Crystal	Space group	Case	Method	Remark	Result
the gas-phase ion-pair formation e⁻ + HfBr(NMe2)2 → Hf(NMe2)2⁺ + Br⁻ + e⁻	-	-	r2SCAN-D4//ωB97X-D3(BJ)	not checked against measurements	thermochemical threshold energy at 0 K 7.07 eV
fluorosilicate glass (SiOF) with 7% F (modelled as Si36F8O68)	-	reaction Si-F + HBr → Si-Br + HF of one molecule with one Si-F bond, at one 1.57 Å bond picked as typical, with the attacked Si bonded to 1 F and 3 O, and the leaving F to 1 Si	transition-state theory on r2SCAN+rVV10	not checked against measurements; the glass is a bond-switching model; may be several orders of magnitude too high; no tunnelling or back reaction	log10 of the rate constant in s⁻¹ (once the molecule is beside the bond, 25 °C) -22.1; log10 of the rate per bond in s⁻¹ (in equilibrium with the gas at 1 bar, 25 °C) -22.5
zinc-blende InAs	F-43m	interstitial Si, with the pure elements as reservoirs	r2SCAN+rVV10 with HSE06 band edges	a lower state may be missing; not checked against measurements	formation energy with Fermi level in mid gap 2.24 eV; most stable charge with Fermi level in mid gap 2 e
SiHI on the Si-terminated (111) surface of C54-phase TiSi2	-	-	r2SCAN+rVV10//rev-vdW-DF2	the same calculation in rev-vdW-DF2 missed its lab check	formation energy (against SiH4(g), HI(g) and H2(g)) -1.39 eV
Sc on Mo's site in free-standing monolayer 2H-MoTe2	-	-	hybrid DFT (HSE06)	not checked against measurements	formation energy when neutral (from hcp Sc and bcc Mo) -0.67 eV
noncrystalline SiO2 surface with 4.1 OH per 100 Å²	-	etch step (*O)2SiF2 + FNO(g) → (*O)SiF3 + *ONO (FNO breaking the Si-O back bond; once the site has reacted with 1 HF), at the Si that starts bonded to F at 1.57, F at 1.58, O at 1.60 and O at 1.61 Å, whose 1.61 Å bond breaks, 1.45 nm² cell	transition-state theory on rev-vdW-DF2//r2SCAN+rVV10	r2SCAN+rVV10 missed its lab check on barriers; a lower path may exist; one patch of a glass that a learned potential made; one site of one small amorphous model; the surface is metastable, as it has a lower form	log10 of the rate of crossing the barrier in s⁻¹ (from the gas at 1 Torr, per free site, 25 °C) 0.0; log10 of the rate of crossing the barrier in s⁻¹ (from the gas at 1 Torr, per free site, 250 °C) 0.6; log10 of the rate of crossing the barrier in s⁻¹ (from the gas at 1 Torr, per free site, 600 °C) 1.1; log10 of the rate constant of crossing the barrier in s⁻¹ (from the adsorbed state, 25 °C) 3.1; log10 of the rate constant of crossing the barrier in s⁻¹ (from the adsorbed state, 250 °C) 6.6; log10 of the rate constant of crossing the barrier in s⁻¹ (from the adsorbed state, 600 °C) 8.5
F_O defect in amorphous InGaZnO4 with a low mass density of 5.24 g cm⁻³	-	mean over sites, Fermi level at the conduction band minimum, against ½F2 and ½O2	hybrid DFT (HSE06)	a learned potential made the glass; not checked against measurements; some of its traps are shallow in r2SCAN, and may ionise in a larger cell	formation energy (charge -1) 0.26 eV
the gas-phase reaction Al(CH3CH(CH3)O)(N(CH3)2)2 → AlH(CH3CH(CH3)O)(N(CH3)2) + CH3NCH2	-	-	ωB97M(2)//PBE0-D3(BJ)	the same calculation in ωB97M-V missed its lab check on main-group barriers	activation enthalpy at 298 K (one step) 181.7 kJ/mol